Calculated properties

Q: What does r²SCAN give for orthorhombic C2Cr4LaLu3Si4 (space group #38)?
A: The mean distance from Lu to its nearest neighbour is 2.338 Å.